First-principles data

Compound	System	Functional	Remark	Result
H-covered Al(100) at a coverage of 0.8 H atoms/nm², starting from the clean surface	surface unit cell of 1.27 nm²	r²SCAN+rVV10	-	initial mean Bader charge of surface Al later bonded to 1 added H 0.00 e; avg. Bader partial charge, surface Al carrying 1 added H, after modification 0.47 e; average backbond length to Al before the modification for surface Al bound to 1 of the added H (intact backbonds only) 2.839 Å; ⟨d(Al–Al)⟩ of the intact back bonds after modification for surface Al bonded to 1 of the added H atoms 2.848 Å
the gas-phase reaction CH3CH(CH3)NCCHNC(CH3)CH3 → CH3C(CH3)NCHCN + CH3CHCH3	-	rev-vdW-DF2//PBE0-D3(BJ)	not checked against measurements	ΔHr(T = 298 K) 190.4 kJ/mol